First-principles data

I-42d SiO2(100) on Pnma Sr3GeO(100); r2SCAN+rVV10 with HSE06 band edges; valence band lineup (SiO₂ measured from Sr₃GeO) -6.60 eV; conduction band lineup (SiO₂ measured from Sr₃GeO) 0.570 eV